{"compound": "LaNi₂In₂", "space_group": "No. 12", "method": "r²SCAN", "shear modulus [GPa]": 32, "elastic modulus (E) [GPa]": 85}